compound & symmetry & case & method & remark & result \\
\hline
NiAuIn3 & P2/m & - & N12 & doubtful: it includes the strain energy of another functional's geometry & ΔEf -0.12 eV/atom \\
AlNF & C2/m & on the lattice of InNF & TASK & - & effective mass of electrons 0.60 m_e \\